First-principles data

At the rev-vdW-DF2 level, the band of the antisymmetric C-H stretch of CH3 bonded to Si (2 modes per cell) at the reacting site after the step SiHMe3 → SiMe3* + H* on bare Ru(0001) surface (lateral cell size 1.0 nm²) (remark: the product may have lower forms) shows an avg. bond length (stretching bonds) of 1.102 Å.
At the rev-vdW-DF2 level, MoI4 on Si-terminated Mo3Si(110) with 17.7 preadsorbed Si atoms per nm² (simulation cell of 1.35 nm² in the surface plane) (remark: the surface itself rearranges; the search may have missed a lower arrangement of the layer) shows a net QTAIM charge on the adsorbate of -0.79 e, a change in work function due to adsorption of 0.26 eV and a top harmonic vibrational frequency of the adsorbed species of 234 cm-1.
At the PBE0-D3(BJ)/SMD//B3LYP-D4 with no outer waters level, the aqueous-phase conversion of [Ga(H2O)6]³⁺ to [Ga(C5H8NO2)(H2O)4]²⁺ by uptake of C5H8NO2⁻ and loss of 2 H2O (ligand, in any protonation state: L-prolinate) (remark: the same calculation in ωB97M-V/SMD missed its lab check; the method's mean absolute error on like measurements is 10.0 log units) shows a common logarithm of the equilibrium binding constant at 25 °C of 22.6.
At the DFT (r2SCAN) level, Y migration by the vacancy mechanism in NbN in P-6m2 (on Nb's site, paired with a vacancy of Nb) (remark: this method missed its lab check) shows an extrinsic diffusion activation energy (fixed vacancy concentration) of 2.28 eV.
According to PBEsol ΔSCF on r²SCAN+rVV10 geometries, a C atom (in C2H5Zn; bonded to 3 H and C) of the adsorbed product of the step O-H* + ZnEt2 → O-ZnEt* + C2H6 on Y2O3(111) (bixbyite, hydroxylated, bridging OH: 3.1 nm⁻²) (θ = 0.52 nm⁻²) (remark: its lab check passed, but had no case like this; the product may have lower forms) has a binding energy E_b of the carbon 1s level with respect to the vacuum level of the surface without adsorbates (calibrated to one measured line) of 288.95 eV.
At the RPBE level, a single Sn adatom on θ-TaN(0001), with a full layer of NH in the places of the next N (remark: the same calculation in r2SCAN+rVV10 missed its lab check on metal adatoms; an idealized termination) shows an adsorption energy relative to the free atom (negative = bound) of -1.819 eV.
According to binary-encounter-Bethe (BEB) theory on G0W0 levels//ωB97X-D3(BJ), gaseous SiF2(NHtBu) (name: (tert-butylamido)difluorosilicon) (remark: not checked against measurements) has an electron kinetic energy at the ionisation cross-section peak (E_peak) of 82 eV.
According to PBE0-D3(BJ)//ωB97X-D3(BJ), the gas-phase dissociation FeCpMe(CO)2 → FeCpMe(CO) + CO (remark: not checked against measurements) has a ΔE_diss(0 K) of 1.30 eV.
At the harmonic transition-state theory on RPBE//rev-vdW-DF2 level, CC(O)CC(O)O* dissociation into OC(O)CCO* and C* on Ir(100) shows a log10 k_fwd (s⁻¹) at 200 °C of 3.1, a log10 k_fwd (s⁻¹) at 300 °C of 5.0, a log10 k_fwd (s⁻¹) at 400 °C of 6.3 and a 300 °C reverse rate constant per site at unit coverages, log10(k/s⁻¹) of 1.3.
According to optB88-vdW on rev-vdW-DF2 geometries, an ordered monolayer of the alcohol C4H10O (R-OH → RO* + H*, R = butyl, H* on a surface anion) on clean rutile SnO2(110) (2-molecule cell, 4.66 molecules/nm²) (remark: this kind of calculation missed its lab check; sensitive to the slab's thickness; such changes were mostly too negative; protons moved, so the layer isn't quite the equation's product) has a ΔWF upon coating (vacuum-level offset, band bending not included) of -2.19 eV.
According to DFT (r2SCAN), an O atom (neighbours In at 2.09 Å (which has 4 O), In at 2.14 Å (5 O), In at 2.19 Å (5 O), In at 2.29 Å (6 O); 2.28 Å from the defect) at an O vacancy (charge +2; the missing O was bonded to 4 In; nearest metals In at 2.2 Å, In at 2.4 Å, In at 2.5 Å, In at 2.7 Å and In at 3.6 Å) in amorphous 4:1:1 indium-gallium-zinc oxide (remark: such values missed their lab check; a learned potential made the glass; the sign means little, as η is near 1) has an electric quadrupole coupling constant C_Q of the O-17 nucleus of 2.09 MHz and an asymmetry parameter of the nuclear quadrupole interaction of 0.97.
At the CCSD(T)//ωB97X-D3(BJ) level, the gas-phase dissociative electron attachment e⁻ + BMe3(thf) → BMe2(thf)⁻ (as loosely held pieces) + CH3 (thf: tetrahydrofuran) (remark: not checked against measurements) shows a thermodynamic energy threshold E_thr at 0 K of 4.30 eV.